Calculated properties

Calculations on Al$_4$N$_3$P (space group Amm2, orthorhombic) with PBEsol yield a calculated band gap of 0.00 eV.
Calculations on CSi$_7$ (space group Amm2, orthorhombic) (ε$_{biax}$ = +2.4% in the (100) plane) with LDA yield a volume of 17.4 Å³/atom.
With PBE+D3(BJ), we obtain for TaVSe5 (space group Pm) a shortest distance from V to its first shell of neighbours of 2.207 Å and a longest distance from V to its first shell of neighbours of 2.344 Å.
With PBEsol, we obtain for NbMo2Se4 (space group C2/m) (+2% uniaxial strain along [001]) a lattice constant a of 13.65 Å, a lattice constant b of 3.235 Å, a lattice constant c of 6.398 Å, a density of 7.748 g/cm³, a mean distance to the nearest neighbour of 2.539 Å and a shortest distance from Se to its first shell of neighbours of 2.491 Å.